r2SCAN run on trigonal GaSiO₃ (P3̄1m), temperature: 1500, phases: crystal finished: DFT-MD volume of the crystalline solid at 1500 K = 11.76 Å³ per atom